Computed values

With r2SCAN meta-GGA, we obtain for Sr3Mg2Cu2As4 (P-3m1) (at 300 K) a phonon frequency at which cumulative κ<sub>lat</sub> reaches 50% of the total of 62 cm^-1 and a phonon frequency at which cumulative κ<sub>lat</sub> reaches 90% of the total of 131 cm^-1. Calculations on GaGeO<sub>3</sub> (P-31m, #162) (T = 600 K) with r2SCAN meta-GGA yield a phonon frequency at which cumulative κ<sub>lat</sub> reaches 50% of the total of 64 cm^-1 and a phonon frequency at which cumulative κ<sub>lat</sub> reaches 90% of the total of 163 cm^-1. With r2SCAN meta-GGA, we obtain for Cr<sub>5</sub>KS<sub>8</sub> (C2/m, #12) (T = 600 K) a phonon frequency at which cumulative κ<sub>lat</sub> reaches 50% of the total of 109 cm^-1 and a phonon frequency at which cumulative κ<sub>lat</sub> reaches 90% of the total of 214 cm^-1. With r2SCAN meta-GGA, we obtain for Sb<sub>3</sub>O<sub>4</sub>F (P2<sub>1</sub>/c, #14) (T = 300 K) a phonon frequency at which cumulative κ<sub>lat</sub> reaches 50% of the total of 30 cm^-1 and a phonon frequency at which cumulative κ<sub>lat</sub> reaches 90% of the total of 167 cm^-1. Calculations on FeEuTeO<sub>6</sub> (P-31c, #163) (T = 600 K) with r2SCAN+U yield a phonon frequency at which cumulative κ<sub>lat</sub> reaches 50% of the total of 65 cm^-1 and a phonon frequency at which cumulative κ<sub>lat</sub> reaches 90% of the total of 282 cm^-1. With r2SCAN+U, we obtain for MgNi2O4 (I41/amd) (at 600 K) a phonon frequency at which cumulative κ<sub>lat</sub> reaches 50% of the total of 86 cm^-1 and a phonon frequency at which cumulative κ<sub>lat</sub> reaches 90% of the total of 309 cm^-1. With r2SCAN meta-GGA, we obtain for YbPrS<sub>3</sub> (Cmcm, #63) (T = 600 K) a phonon frequency at which cumulative κ<sub>lat</sub> reaches 50% of the total of 48 cm^-1 and a phonon frequency at which cumulative κ<sub>lat</sub> reaches 90% of the total of 125 cm^-1. With r2SCAN meta-GGA, we obtain for VCa<sub>5</sub>N<sub>5</sub> (Pbcm, #57) (T = 300 K) a phonon frequency at which cumulative κ<sub>lat</sub> reaches 50% of the total of 70 cm^-1 and a phonon frequency at which cumulative κ<sub>lat</sub> reaches 90% of the total of 204 cm^-1. Calculations on NbFeO<sub>3</sub>F (P2<sub>1</sub>/m, #11) (T = 300 K) with r2SCAN+U yield a phonon frequency at which cumulative κ<sub>lat</sub> reaches 50% of the total of 65 cm^-1 and a phonon frequency at which cumulative κ<sub>lat</sub> reaches 90% of the total of 427 cm^-1. Calculations on MgRh2IrO6 (R3) (at 300 K) with r2SCAN meta-GGA yield a phonon frequency at which cumulative κ<sub>lat</sub> reaches 50% of the total of 80 cm^-1 and a phonon frequency at which cumulative κ<sub>lat</sub> reaches 90% of the total of 138 cm^-1. Calculations on cobalt(II) tellurite (Pnma, #62) (T = 300 K) with r2SCAN+U yield a phonon frequency at which cumulative κ<sub>lat</sub> reaches 50% of the total of 58 cm^-1 and a phonon frequency at which cumulative κ<sub>lat</sub> reaches 90% of the total of 221 cm^-1. Calculations on TaLaSr<sub>2</sub>N<sub>4</sub> (Pmn2<sub>1</sub>, #31) (T = 300 K) with r2SCAN meta-GGA yield a phonon frequency at which cumulative κ<sub>lat</sub> reaches 50% of the total of 50 cm^-1 and a phonon frequency at which cumulative κ<sub>lat</sub> reaches 90% of the total of 125 cm^-1.